{"compound": "Cl atom elimination from TaH2Cl2 upon gas-phase electron capture to leave the TaH2Cl⁻ anion", "method": "B2GP-PLYP-D3(BJ)//ωB97X-D3(BJ)", "remark": "not checked against measurements; a ground state's spin is unsure", "minimum energy thermochemically required for the reaction at 0 K [eV]": 4.13}
{"compound": "coincidence interface of Si-terminated NiSi2(111) with N-terminated TiN(111)", "system": "7:12 surface unit cells, twist angle 10.9°, in-plane strain in TiN of -2.8% and -2.8%", "method": "r2SCAN+rVV10", "remark": "not checked against measurements; an idealized interface; a lower structure may exist", "cleavage work within the NiSi2 film or substrate, leaving its interfacial layer attached [J/m2]": 2.93}
{"compound": "monolayer of MoS2 atop a polar Ga2S3 monolayer isostructural with α-In2Se3", "system": "30°-twisted 2×2-on-√3×√3 heterostructure, misfit strain in the polar layer, its tetrahedral side in contact, its dipole directed toward MoS2", "method": "HSE06 on r2SCAN+rVV10 geometries", "remark": "not checked against measurements", "conduction-band offset (CBO) of MoS2 with respect to the polar layer [eV]": -0.780, "MoS2 conduction band edge position versus the vacuum level outside the polar layer's bottom surface [eV]": -5.763}
{"compound": "amorphous 1:2:1 indium-gallium-zinc oxide", "system": "O atom (bonded to 1 In and 2 Ga; 2.97 Å from the defect) at an O vacancy (charge 0; the missing O was bonded to 1 In and 2 Ga; nearest metals Ga at 1.4 Å, In at 1.7 Å, Ga at 2.9 Å, Zn at 3.3 Å and Ga at 3.4 Å)", "method": "r2SCAN", "remark": "such values missed their lab check; a learned potential made the glass", "nuclear quadrupole coupling constant C_Q of ¹⁷O [MHz]": 5.38, "quadrupolar asymmetry parameter ηQ": 0.49}
{"compound": "gaseous Ru(CO)(PF3)⁻", "system": "doublet, anion of: carbonyl(trifluorophosphine)ruthenium", "method": "ωB97X-D3(BJ)", "energy of zero-point vibrations [eV]": 0.465, "lowest harmonic frequency [cm-1]": 20, "highest harmonic vibrational frequency [cm-1]": 1922}
{"compound": "pseudomorphic Rh on clean Ta-terminated θ-TaN(0001)", "method": "PBEsol", "remark": "the same calculation in r2SCAN+rVV10 missed its lab check on wetting", "energy cost per film atom of growing monolayer 1 from strain-free bulk metal (negative when wetting is favoured) [eV]": -1.11, "film growth energy per atom for monolayer 2, referenced to the relaxed bulk metal [eV]": 0.83, "film growth energy per atom for monolayer 3, referenced to the relaxed bulk metal [eV]": 0.29, "Δγ for the first monolayer, bulk-metal reference [J/m2]": -2.39, "average energy per atom to desorb the whole first monolayer as free atoms [eV]": 7.79}
{"compound": "the aqueous reaction CH3C(O)OOH + Ge(OH)2(GeH3)2 → CH3COOH + Ge(OH)2(GeH3)(OGeH3)", "system": "undissociated molecules at 1 mol/L in pure water, no explicit solvent", "method": "r2SCAN-D4/SMD//B3LYP-D4", "remark": "checked against only a few measurements", "free-energy change ΔG from reactants to products at 25 °C [kJ/mol]": -367.1}
{"compound": "amorphous 4:2:3 indium-gallium-zinc oxide", "system": "Zn atom (bonded to 4 O; 3.51 Å from the defect) at an O vacancy (charge +2; the missing O was bonded to 2 In and 2 Ga; nearest metals Ga at 2.3 Å, In at 2.3 Å, Ga at 2.6 Å, In at 2.6 Å and In at 3.4 Å)", "method": "r2SCAN", "remark": "such values missed their lab check; a learned potential made the glass", "⁶⁷Zn quadrupolar coupling constant C_Q [MHz]": -20.9, "quadrupolar asymmetry parameter ηQ": 0.45}
{"compound": "α-quartz SiO2", "space_group": "P3221", "system": "As on Si's site next to interstitial O, charge +1", "method": "r2SCAN", "remark": "such values missed their lab check", "initial-state O 1s core-level binding-energy shift relative to the perfect crystal, averaged over 2 atoms 3.6 Å from the defect center [eV]": 0.57, "O 1s initial-state CLS (binding-energy scale, perfect-crystal reference) of one atom at a distance of 3.8 Å from the defect centre [eV]": 0.86, "O 1s initial-state CLS (binding-energy scale, perfect-crystal reference) of one atom at a distance of 4.0 Å from the defect centre [eV]": 0.82}
{"compound": "MoH adsorbed on the (110) facet of Mo5Si3 with Si as the terminating layer", "method": "RPBE//rev-vdW-DF2", "remark": "the same calculation in rev-vdW-DF2 missed its lab check", "formation energy relative to Mo(s) and H2(g) [eV]": 0.95}
{"compound": "reaction RuCp2(g) + Al(CH3)3(g) + 1.265 H2(g) → RuAl(s) + 37/17 CpH(g) + 36/17 CH4(g)", "method": "optB88-vdW//rev-vdW-DF2", "remark": "this method missed its lab check, putting depositions too far uphill", "ΔEel for the reaction [eV]": -2.10, "Gibbs free energy of reaction at 200 °C and 1 bar partial pressure of each gas [eV]": -2.48, "Gibbs free energy of reaction at 300 °C and 1 bar partial pressure of each gas [eV]": -2.59, "Gibbs free energy of reaction at 400 °C and 1 bar partial pressure of each gas [eV]": -2.70}
{"compound": "MoO2Cl2(a) + AlH2(a) → AlH2Cl(a) + MoO2Cl(a) on a Mo(110) surface", "method": "harmonic transition-state theory on optB88-vdW//rev-vdW-DF2", "remark": "the same calculation in rev-vdW-DF2 missed its lab check on barriers; close to its periodic image, so may depend on the cell's size; only an estimate, as no saddle converged", "log₁₀(k1/s⁻¹), forward step, per site with θ = 1 for each adsorbed reactant, T = 200 °C": 7.5, "log₁₀(k1/s⁻¹), forward step, per site with θ = 1 for each adsorbed reactant, T = 300 °C": 8.4, "log₁₀(k1/s⁻¹), forward step, per site with θ = 1 for each adsorbed reactant, T = 400 °C": 9.1, "log10 of the backward rate constant in site⁻¹ s⁻¹ at 300 °C and unit coverages": 6.6}
{"compound": "AlF3/γ-TiAl(110) (Al-terminated)", "method": "RPBE//rev-vdW-DF2", "remark": "the same calculation in rev-vdW-DF2 missed its lab check on binding energies", "Gibbs adsorption energy within the harmonic approximation at 200 °C and 10 Pa [eV]": -0.39, "Gibbs adsorption energy within the harmonic approximation at 300 °C and 10 Pa [eV]": -0.14, "Gibbs adsorption energy within the harmonic approximation at 400 °C and 10 Pa [eV]": 0.11}
{"compound": "gaseous MnH2⁻", "system": "anion of: manganese dihydride", "method": "ωB97M-V//ωB97X-D3(BJ)", "spin multiplicity of the ground state": 5}
{"compound": "a-AlOF", "system": "ligand transfer F* + Hacac → acac* + HF, which hands acac to a top Al atom (originally bonded to 4 F and 2 O), periodic surface cell, 1.39 nm² in area", "method": "rev-vdW-DF2//r2SCAN+rVV10", "remark": "r2SCAN+rVV10 missed its lab check on barriers; a higher saddle may lie on the way; a lower path may exist; one site of one small amorphous model; other bonds change too; the barrier may be largely the molecule's release from another site; the starting site has a lower form", "reverse barrier from the adsorbed products [eV]": 0.11}
{"compound": "Al-doped rutile TiO2 with 2 Al replacing Ti and 1 O vacancy per 8 formula units", "system": "most stable configuration found, (101)-oriented film, +1% in-plane biaxial strain, P1 symmetry, axes of the ideal rutile cell, monodomain at 0 K and fixed strain", "method": "LDA", "remark": "the same calculation in r2SCAN+rVV10 missed its lab check; undoped rutile TiO2 comes out much too soft", "smallest principal component of the static permittivity tensor": 28.7, "intermediate principal component of the diagonalized static dielectric tensor": 30.6, "max. principal static k-value": 72.8}